DFT results

When a pair made of a Ca dopant on an Al site and a N dopant on an O site in α-Al$_2$O$_3$ (charge 0, atom: Al with 5 O at 1.77 to 2.16 Å and 1 N at 1.90 Å, 1.9 Å from the defect) is calculated with PBEsol ΔSCF on r²SCAN geometries (remark: such values missed their lab check, which had only other elements), the core-level Al 2p binding-energy shift (relative to the perfect crystal) is -0.20 eV. We ran r²SCAN+rVV10 on an SnS-type monolayer of Si$_2$SeTe (Si and Se above, Si and Te below) (geometry optimization started from a polar phase) (remark: not checked against measurements; another form is lower than the polar one) and found that its lattice constant along the armchair axis is 4.465 Å, its lattice constant along the zigzag axis is 3.864 Å, its thickness between its outer atomic planes is 2.60 Å, its polar displacement of the metals along the armchair axis is 0.496 Å and its electrostatic potential step (vacuum above minus below) is -0.163 V. We ran HSE on O_i near the o-HfO$_2$(100)/a-SiO$_2$ interface (depth of 4.8 Å in amorphous SiO$_2$ from interface 1, 2 Si neighbor(s) in charge state 0, 2 Si neighbor(s) in charge state -2) (remark: one site in one model; the defect moves or rebonds away from this site) and found that its net spin moment (charge state 0) is 0.00 μB, its length of the O atom's shortest bond, to Si (charge state 0) is 1.596 Å and its intrinsic atomic orbital (IAO) charge of the O atom (charge state 0) is -0.90 e. When the ligand-exchange pathway from TaH(CH$_3$)$_2$Cl$_2$ + AlH$_3$ to TaH$_2$(CH$_3$)Cl$_2$ + AlH$_2$(CH$_3$) in the gas phase is calculated with ωB97M-V//ωB97X-D3(BJ) (remark: not checked against measurements), the reaction enthalpy at 298 K is 3.7 kJ/mol, the Gibbs energy of reaction at 100 °C and 1 bar is -5.6 kJ/mol, the Gibbs energy of reaction at 200 °C and 1 bar is -7.7 kJ/mol, the Gibbs energy of reaction at 300 °C and 1 bar is -9.8 kJ/mol and the Gibbs energy of reaction at 400 °C and 1 bar is -11.8 kJ/mol.